First-principles data

bixbyite In2O3 [Ia-3], Ga on In's site next to Ti on In's site | PBE0 | (2+/+) charge transition level above the VBM: 0.75 eV
monoclinic HZO [Pc], Ga substituting for Hf complexed with Y substituting for Hf, compositionally ordered alloy | DFT-HSE06 (remark: the host may rearrange around Ga_Hf–Y_Hf(+2); the host may rearrange around Ga_Hf–Y_Hf(+1)) | (2+/+) charge transition level above the VBM: 0.48 eV | (2+/+) charge transition level below the CBM: 5.10 eV